{"compound": "In3Ga3Sb2P4", "space_group": "Cm", "system": "(001) biaxial strain, ε = +0.8%", "method": "CHGNet 0.3.0+D3(BJ) (machine-learned potential)", "volume [Å³/atom]": 25}